Computed values

* amorphous oxide of In and Zn in the atomic ratio 1:2, O atom (bonded to 1 In and 3 Zn at 1.94 to 2.17 Å), melt-quench model no. 2, without defects: LAK on r2SCAN geometries (remark: such values missed their lab check; a learned potential made the glass) ¹⁷O QCC (C_Q) 1.39 MHz
* the aqueous cleavage of the Si-O bond of Si(OH)2(O⁻)-OSiH3 (a cluster model of SiO2 in an alkali) by water, 3 further explicit waters, in pure water, associative path: B3LYP-D4/C-PCM (remark: this method missed its lab check) increase in Gibbs energy at 25 °C across the pair of points setting the barrier in ωB97M-V 69.1 kJ/mol